formula; symmetry; method; theoretical E_gap [eV]
YScAl2N4; I-4m2; HSE06; 2.12